Computed values

At the detailed balance with unit sticking on r2SCAN+rVV10//rev-vdW-DF2 level, ZrF4 adsorbed on Si-terminated ZrSi2(021) (axes c < a < b) (remark: the same calculation in rev-vdW-DF2 missed its lab check on binding energies) shows a log10 k_des (s⁻¹) at 200 °C of 2.1, a log10 k_des (s⁻¹) at 300 °C of 4.7 and a log10 k_des (s⁻¹) at 400 °C of 6.5.